Computed values

formula; case; functional; remark; result
the reaction SiH3Cl* → SiH3* + Cl* on Si-terminated tetragonal MoSi2(112) precovered with 1.8 C6H6 per nm²; 1.65 nm² cell; RPBE//rev-vdW-DF2; "not checked against measurements; an adsorbed state may be short-lived"; reaction energy (each species adsorbed separately) -0.78 eV
bare Ir(111); "reaction WCl4* → WCl3* + Cl* (further dissociation; following WCl5 → WCl4* + Cl*; the grafted W is bonded to four Ir of the surface), 1.02 nm² cell"; r2SCAN+rVV10; not checked against measurements; "reaction energy -0.10 eV; reaction energy (to the product, at the best site found) -0.18 eV"
OSG network (SiCOH) of composition Si₃₂C₁₆O₄₈H₃₂ whose bridging units are 25% CH₂; reaction Si-C + H2S → Si-SH + H-C of one molecule with one Si-C bond, attack at the Si of one SiO3C1 unit, 1.84 Å bond taken as typical, leaving C attached to 2 H and 2 Si at 110°, 110° and 110° to this bond; r2SCAN+rVV10; "this method missed its lab check on reaction energies; the glass is a bond-switching model"; reaction energy (from the free gas and the empty glass, negative if favourable) 0.72 eV
H-containing amorphous SiBCN (8 at.% H, simulated as Si₂₈B₂₄N₅₄C₈H₁₀); reaction B-C + HBr → B-Br + H-C of one molecule with one B-C bond, lowest value found among bonds of this type; PBE0-D3(BJ) on r2SCAN+rVV10 geometries; "the same calculation in r2SCAN+rVV10 missed its lab check on reaction energies; the glass is a bond-switching model; this glass's gap and easiest reactions may be those of defects"; reaction energy (from the free gas and the empty glass, negative if favourable) -1.64 eV
surface reaction SiF(ads) → F(ads) + Si(ads) on Rh(100); -; optB88-vdW//rev-vdW-DF2; not checked against measurements; reaction energy (each species adsorbed separately) 1.41 eV
Me-amd* + SiI₂* formation from SiI₂N(C(CH₃)(NCH₃))(CH₃)* on (110)-oriented, Co/Si-terminated CoSi₂; Me-amd: N,N'-dimethylacetamidinate; rev-vdW-DF2; "not checked against measurements; an adsorbate has partly split"; reaction energy (each species adsorbed separately) -0.20 eV
the reaction CH* → C* + H* on Al-terminated D023-ZrAl3(110); -; rev-vdW-DF2; not checked against measurements; reaction energy (each species adsorbed separately) 0.66 eV
amorphous As2Se3; reaction As-As + H2 → As-H + H-As of one molecule with one As-As bond, at one 2.51 Å bond picked for a low transition state and as typical, with the attacked As bonded to 1 Se and 2 As, and the leaving As to 2 Se and 1 As at angles of 89° and 107° to the bond; r2SCAN on r2SCAN+rVV10 geometries; "the same calculation in r2SCAN+rVV10 missed its lab check on reaction energies; a learned potential made the glass"; reaction energy (from the free gas and the empty glass, negative if favourable) 0.71 eV
reaction TaCp2(NH)* + H* → TaCp(NH)* + CpH* on N-terminated ε-TaN(10-11); -; RPBE//rev-vdW-DF2; this method puts whole depositions too far uphill; reaction energy (each species adsorbed separately) -0.28 eV
a-La₂Si₂O₇; reaction Si-O + CH3OH → Si-OCH3 + H-O of one molecule with one Si-O bond, lowest value found among bonds of this type; r2SCAN+rVV10; "this method missed its lab check on reaction energies; a learned potential made the glass; the search is unsure in glasses with a metal; includes a lasting rearrangement of the glass"; reaction energy (from the free gas and the empty glass, negative if favourable) -0.87 eV
SiF₃I* → SiF₂I* + F* on the Si-terminated Mo₅Si₃(110) surface; -; optB88-vdW//rev-vdW-DF2; not checked against measurements; reaction energy (each species adsorbed separately) -0.61 eV
amorphous SiO₂ with 4.1 × 10¹⁴ OH groups/cm²; "reaction O-H* + O-Zr(NEt2)3* → (O)2Zr(NEt2)2* + HNEt2 (later ligand exchange; following O-H* + Zr(NEt2)4 → O-Zr(NEt2)3* + HNEt2; the grafted Zr is bonded to one O of the surface), A_cell = 1.45 nm²"; HSE06-D3(BJ)//r2SCAN+rVV10; "not checked against measurements; may be largely strain; one patch of a glass that a learned potential made"; "reaction energy (to the separated products) -0.09 eV; reaction energy (to the adsorbed products, before desorption) -0.51 eV; desorption energy of the gaseous product 0.42 eV"
GaAs(110), with one OH on each top Ga and one H on each top As; etch step *AsH + HCl(g) → Cl (on 1 Ga) + *AsH-H (HCl splitting its H-Cl bond), 1.35 nm² cell; ωB97M-V//r2SCAN+rVV10; "not checked against measurements; the surface is metastable, as it has a lower form"; reaction energy (from the separated reactants to the product) -0.14 eV
Al(CH₃)₃Cl* → Al(CH₃)₃* + Cl* on the Al-terminated Ni₂Al₃(101̄1) surface; -; optB88-vdW//rev-vdW-DF2; this method puts whole depositions too far uphill; reaction energy (each species adsorbed separately) -0.26 eV
Si(111) with one Br on each top Si atom; etch step (*Si)3SiBr + Cl(g) → Si-Cl-Si, with the radical bridging the two atoms whose bond has parted (Cl• breaking the Si-Si back bond), 1.15 nm² slab cell; RPBE//r2SCAN+rVV10; "not checked against measurements; its electronic state is in doubt; without the halogen atom's spin-orbit coupling"; reaction energy (from the separated reactants to the product) 1.23 eV
reaction Ru(tmm)* → Ru* + tmm* on Al/Ru-terminated RuAl(110); tmm: trimethylenemethane; r2SCAN+rVV10//rev-vdW-DF2; "this method puts whole depositions too far uphill; the slab's lower magnetic state isn't used"; reaction energy (each species adsorbed separately) 0.48 eV